At the r2SCAN level, H trapped at a vacancy of Ta in TaSi2 (space group P6222) (remark: not checked against measurements) shows a base-10 logarithm of the number of vacancies per host atom needed to bind half of the hydrogen atoms at 100 °C of -8.8, a base-10 logarithm of the number of vacancies per host atom needed to bind half of the hydrogen atoms at 400 °C of -5.2 and a base-10 logarithm of the number of vacancies per host atom needed to bind half of the hydrogen atoms at 800 °C of -3.6.
According to RPBE on rescaled r²SCAN geometries, hydrogen trapped by the niobium vacancy in NbB2 (space group P6/mmm) (remark: not checked against measurements; the real crystal is probably full of vacancies, unlike this ideal one) has a base-10 logarithm of the number of vacancies per host atom needed to bind half of the hydrogen atoms at 100 °C of -15.8, a base-10 logarithm of the number of vacancies per host atom needed to bind half of the hydrogen atoms at 400 °C of -9.3 and a base-10 logarithm of the number of vacancies per host atom needed to bind half of the hydrogen atoms at 800 °C of -6.2.